First-principles data

[HSE06 ΔSCF on r2SCAN+rVV10 geometries] a-InGaZnO4 functionalized with OH at 6.9 groups/nm², Al atom (in CH3Al; bonded to C, and to 3 O of the surface) of the adsorbed product of the step O-H* + O-AlMe2* → (O)2AlMe* + CH4 (earlier: AlMe3 monomer binds at O-H and loses Me as CH4), at a coverage of 0.86/nm² (remark: not checked against measurements; one small patch, and a learned potential made the glass; the surface is metastable, as it has a lower form; the product may have lower forms): core-level shift (CLS) of Al 2p3/2 relative to aluminum coordinated to 3 C in the free AlMe3 molecule = -1.15 eV